Compound; Case; Method; Remark; Result
non-crystalline InGaZnO₄; "O atom (neighbours Ga at 1.84 Å (which has 5 O), In at 2.09 Å (5 O), In at 2.13 Å (6 O); 2.51 Å from the defect) at interstitial H (charge -1; as H on metal; nearest metals Ga at 1.8 Å, In at 2.0 Å, Ga at 2.9 Å, In at 2.9 Å and In at 3.0 Å)"; HSE06 ΔSCF on r2SCAN geometries; "not checked against measurements; a learned potential made the glass; usually not the lowest form at this charge; without the cell's charged background, about 0.2 eV higher per unit of positive charge"; core-electron binding energy shift ΔCEBE of O 1s from the O mean in the defect-free film -0.55 eV
SiO₂/Si(110) interface; "O atom (bonded to 2 Si at 1.63 to 1.64 Å with an angle of 141°; 1.6 Å from the defect's centre; 0.5 Å into the Si from the interface) at a Si vacancy (charge +1; spin moment 1 μB; 1.0 Å into the Si from the interface) in a stack"; r2SCAN ΔSCF on HSE06 geometries; "atoms' shifts narrowly missed their lab check; one small model of the interface; the mean of any spin-split line; atoms move off their sites"; defect-induced shift in the O 1s binding energy of the same atom 0.86 eV
amorphous Ga-Zn-O with Ga:Zn = 1:1; "O atom (of a hydroxyl; neighbours Ga at 1.90 Å (which has 3 O), Zn at 1.96 Å (4 O); H at 1.008 Å; 1.01 Å from the defect) at interstitial H (charge -1; as a hydroxyl; nearest metals Ga at 2.2 Å, Ga at 2.4 Å, Zn at 2.4 Å, Zn at 2.6 Å and Zn at 2.7 Å)"; HSE06 ΔSCF on r2SCAN geometries; "a learned potential made the glass; metals trap two of the electrons, and in HSE06 such forms are almost never as stable as charge +1; includes a lasting rearrangement of the glass; without the cell's charged background, about 0.2 eV higher per unit of positive charge"; core-electron binding energy shift ΔCEBE of O 1s from the O mean in the defect-free film 0.38 eV
Al₂O₃/Si(001) interface; "O atom (bonded to 1 Si at 1.61 Å and 1 Al at 1.69 Å with an angle of 145°; 0.5 Å into the amorphous Al2O3 from the interface) in a stack"; r2SCAN ΔSCF on HSE06 geometries; "atoms' shifts narrowly missed their lab check; one small model of the interface"; O 1s core-level shift with respect to the mean binding energy in the a-Al₂O₃ interior -0.83 eV